DFT results

Compound; Space group; Case; Method; Result; measured
CsCuCo2O6; P-1; -; DFT-r2SCAN; calculated least direct gap 0.44 eV; -
double perovskite Ba₂CdWO₆; Fm-3m; -; DFT-r2SCAN; formation energy -2.6 eV per atom; -
PbMgSiO₄; P1; -; DFT-PBE; "density 4.82 g/cm³; energy above competing phases 53 meV/atom; cohesive energy 5.35 eV/atom"; -
Na₂ZnGeO₄; Pc; nonmagnetic calculation; DFT-r2SCAN; calculated least direct gap 3.42 eV; -
RbOsCl6; R-3; -; r²SCANh; volume 27 Å³ per atom; -
CsKCdTe₂; I-4m2; -; HSEsol; calculated band gap 1.4 eV; -
Cu₂NbPN₄; Pc; -; r²SCAN+rVV10; "density 5.83 g/cm³; energy above competing phases 74 meV/atom; cohesive energy 5.19 eV/atom"; -
Fe₂ZrF₁₀; P-6m2; -; DFT-r2SCAN; formation energy -3.1 eV per atom; -
Ni₆SbTe₂; I4mm; -; DFT-r2SCAN; calculated band gap 0.0 eV; -
BaAgSb; P6₃/mmc; -; r²SCAN+rVV10; formation energy -0.9 eV per atom; -
LaAl(BO₃)₂; R-3; -; DFT-r2SCAN; magnetic moment 0.0 μB per atom; -
LiAlCrVO₇; P1; -; r²SCAN+U; volume 11 Å³ per atom; -
LiGeN; R-3m; -; r²SCAN+rVV10; bulk modulus 47 GPa; -
LiNiCr4S8; F-43m; transition: Curie; r²SCAN linear response, mean field; mean-field Curie temperature by linear response 605 K; -
NdSbTe; I4/mmm; -; DFT-PBE; volume 30 Å³ per atom; -
AgMnF₃; R-3c; start: HSE06; G0W0 from HSE06; "band gap by G0W0 from HSE06 4.81 eV; least direct gap within one spin by G0W0 from HSE06 4.89 eV; splitting of the conduction edge between the spins by G0W0 from HSE06 0.00 eV; splitting of the valence edge between the spins by G0W0 from HSE06 0.00 eV"; -
CoF₃ (cobaltic fluoride); Cmmm; -; r²SCAN+U; formation energy -2.1 eV per atom; CoF3 (R-3c): formation enthalpy = -187 kcal/mol (single crystal, 298 K)
LuYO₂I₂; P4mm; -; DD-r²SCANH with spin-orbit coupling; calculated band gap 4.8 eV; -
Eu₆PbSnO₂; Fm-3m; -; DFT-r2SCAN; formation energy -1.7 eV per atom; -
Li₂FeSi₂; R-3m; -; a learned potential, on a structure that the potential relaxed and DFT didn't; "volume by a learned potential, on a structure that it relaxed and DFT didn't 12.06 Å³ per atom; formation energy by a learned potential, on a structure that it relaxed and DFT didn't -0.203 eV per atom; energy above rivals by a learned potential, on a structure that it relaxed and DFT didn't 117 meV per atom"; -
Rb2KNaS4; P-6m2; -; r²SCAN+rVV10; magnetic moment 0.0 μB per atom; -
K₂NbVF₆; Fm-3m; -; DFT-PBE; "largest atomic moment 2.17 μB; magnetisation 0.00 T"; -
Gd₄C₂Cl₅; Immm; -; r²SCAN+rVV10; magnetic moment 0.0 μB per atom; -
PH3S; P-1; -; r²SCAN+rVV10; calculated band gap 3.1 eV; -
SrAlSiH; P3m1; -; DD-r²SCANH with spin-orbit coupling; excess of the least direct gap over the band gap by DD-r2SCANH 0.61 eV; -
TiO2; Fd-3m; -; DFT-r2SCAN; formation energy -3.2 eV per atom; TiO2 (tetragonal): formation enthalpy = -945.4 kJ/mol (298 K)
TlAgCdS₂; I-4m2; -; DFT-r2SCAN; "density 6.73 g/cm³; cohesive energy 2.80 eV/atom"; -
Pd₃Sn₂; Pnma; -; DFT-PBE; magnetic moment 0.0 μB per atom; -
AcPO₄; P6₂22; -; DFT-r2SCAN; formation energy -3.3 eV per atom; -
TlMgBr₃; Pnma; -; HSEsol; "calculated least direct gap 4.23 eV; calculated band gap with spin-orbit coupling 3.94 eV; density 5.52 g/cm³; energy above competing phases 36 meV/atom"; -
C₂H₂NI; C2/m; -; r²SCAN+D4; "density 2.91 g/cm³; energy above competing phases 293 meV/atom"; -
luzonite Cu₃AsS₄; -; compare: mixture; LDA against the same mixture; energy in LDA above the mixture of its competing phases 25 meV per atom; -